{"formula": "α-cristobalite SiO2(101) with 4.9 single silanols per nm²", "case": "C atom (in C8H23OSb2Si2; bonded to 3 H and C) of the adsorbed product of the step O-Sb(OEt)2* + Sb(SiMe3)3 → O-Sb(OEt)(Sb(SiMe3)2)* + SiMe3(OEt) (earlier: Sb(OEt)3 binds at O-H and loses OEt as EtOH), coverage 0.61 per nm²", "xc": "r2SCAN ΔSCF on r2SCAN+rVV10 geometries", "remark": "not checked against measurements; the product may have lower forms", "initial-state part of the C 1s shift (relative to C bonded to 3 H and C in gaseous Sb(OEt)3) [eV]": 0.62}
{"formula": "nitrided SiO2 on the polar faces of 4H-SiC", "case": "C atom (bonded to 1 H at 1.11 Å and 3 Si at 1.86 to 1.90 Å; bonded to the added H; 1.1 Å into the 4H-SiC from the interface at the C face (000-1) of 4H-SiC) at interstitial H (charge 0; spin moment 1 μB; 2.1 Å into the 4H-SiC from the interface at the C face (000-1) of 4H-SiC) in a stack", "xc": "PBEsol ΔSCF on HSE06 geometries", "remark": "atoms' shifts narrowly missed their lab check; one small model of the interface", "C 1s ΔBE, initial-state part (with defect minus without, same atom) [eV]": -2.03, "screening part of the defect-induced C 1s core-level shift (same atom, with vs. without the defect) [eV]": -0.02}
{"formula": "bare, unpassivated (100) TiN", "case": "C atom (in C9H21O3Ti; bonded to 3 H and C; one of 6 alike) of the adsorbed product of the step Ti(OiPr)4 → Ti(OiPr)3* + OiPr*, coverage 0.86 × 10¹⁴ cm⁻²", "xc": "r2SCAN ΔSCF on r2SCAN+rVV10 geometries", "remark": "not checked against measurements; not fully relaxed in its magnetic state; the product may have lower forms", "initial-state part of the C 1s shift (relative to C bonded to 3 H and C in gaseous Ti(OiPr)4, after adding the adsorbate-free surface's work function) [eV]": 0.55}